Computed values

| formula | symmetry | case | functional | remark | result |
|---|---|---|---|---|---|
| Cu2CdGeTe2Se2 | C2, #5 | (100)-oriented surface | DFT-r2SCAN | - | surface formation energy 0.3 J/m2 |
| NaCa2GeO4F | Pnma | - | DFT-HSE06 | - | calculated bandgap energy 5.8 eV |
| Pb2BrClF2 | P4/nmm, #129 | (001)-oriented surface | band alignment in G0W0 (on r2SCAN's bands) | - | E_vac − E_VBM at the G0W0 level 8.59 eV; G0W0 electron affinity of the most stable surface 3.91 eV |
| MgGa2SiAs4 | I-42m, #121 | - | r2SCAN+rVV10 | - | ρ_calc 4.46 g cm⁻³; energy relative to competing phases 15 meV per atom; cohesive energy 3.53 eV/atom |
| Re2Rh | Cmcm, #63 | - | r2SCAN+rVV10 | - | enthalpy of formation -0.2 eV/atom |
| MnCuAl2 | I4/mmm | - | DFT-r2SCAN | - | ρ_calc 5.34 g cm⁻³; cohesive energy 3.80 eV/atom; DOS at the Fermi level 0.434 per eV per atom |
| RbAu3Ga2 | Pnma, #62 | (011)-oriented surface | DFT-r2SCAN | - | surface formation energy 0.6 J/m2 |
| HoCoGa3Ge | I4mm, #107 | - | DFT-PBEsol | - | shear modulus μ 56 GPa; Young's modulus 141 GPa |
| Cu19Sn16 | P1, #1 | (01-1)-oriented surface | the study of adsorption in BEEF-vdW (on RPBE's structures) | - | σ_BEEF-vdW(ΔE_ads(H)) 0.08 eV |
| Cs2LiSbCl6 | Fm-3m, #225 | - | DFT-HSE06 | - | calculated minimum vertical gap between the valence and conduction bands 4.16 eV; calculated SOC-corrected band gap 3.53 eV |
| Sr3CdO | Pm-3m | (211) surface | DFT-r2SCAN | - | vacuum work function 2.6 eV |
| TaCo2B4 | Immm, #71 | (112)-oriented surface | DFT-r2SCAN | on (112), with the saddle 0.24 eV below the gas | dissociative adsorption barrier of gas-phase H2O (r2SCAN) 0.00 eV |
| TiMoGe | Pnma, #62 | (112)-oriented surface | DFT-r2SCAN | - | surface formation energy 2.1 J/m2 |
| ordered GaTe0.5Se0.5 | R3m, #160 | - | r2SCAN+rVV10 | - | magnetization M 0.0 μ_B/atom |
| Sc4TeS2 | R-3m | (10-14) surface | DFT-r2SCAN | - | surface formation energy 0.8 J/m2 |
| Pd20Zn3P6 | Fm-3m | - | DFT-r2SCAN | - | bulk modulus K 169 GPa |
| NiAuBi2 | P-3m1, #164 | (01-11)-oriented surface, ISPIN = 1 | r2SCAN+rVV10 | - | surface formation energy 0.9 J/m2 |
| wurtsalt ZnZrN2 | - | - | r2SCAN+rVV10 | - | magnetization M 0.0 μ_B/atom |
| Ba2PtAu | Amm2, #38 | neutral Au vacancy | DFT-r2SCAN | - | vacancy-induced Δμ_tot 0.00 μB |
| BiSc3Te2 | Immm, #71 | - | r2SCAN+rVV10 | - | calculated bandgap energy 0.0 eV |
| Y2Pt5Ge3 | C2/c, #15 | ISPIN = 1 | DFT-r2SCAN | - | ρ_calc 12.59 g cm⁻³; cohesive energy 5.78 eV/atom; DOS at the Fermi level 0.486 per eV per atom |
| Bi2O2(SO3) | Aem2 | - | DFT-HSE06 | - | calculated minimum vertical gap between the valence and conduction bands 4.10 eV; calculated SOC-corrected band gap 3.48 eV |
| Ca2MoO5 | C2, #5 | (111)-oriented surface | DFT-r2SCAN | - | surface formation energy 0.8 J/m2 |
| rock salt ZrN | - | - | r2SCAN, harmonic | - | lowest zone-centre optical mode frequency calculated with r2SCAN (negative if imaginary) 487 cm^-1; largest vibrational wavenumber at the Brillouin-zone centre (r2SCAN, LO shift omitted) 487 cm^-1; lowest r2SCAN vibrational frequency among modes that double the unit cell (negative for an imaginary mode) 157 cm^-1; r²SCAN minimum phonon frequency (negative if imaginary, otherwise set to 0) 0 cm^-1; highest lattice vibrational frequency from the r2SCAN meta-GGA 508 cm^-1; phonon DOS centroid (r2SCAN) 328 cm^-1 |